Simulation summary

When initially bare GaAs(110), after adsorbing 6.7 HF per nm² (1.35 nm² cell) is calculated with r2SCAN+rVV10 (remark: from a provisional projection), the mean ICOHP of the intact back bonds to Ga before the modification (surface As bonded to 1 H of the added atoms) is -5.25 eV and the mean ICOHP of the intact back bonds to Ga after the modification (surface As bonded to 1 H of the added atoms) is -5.12 eV.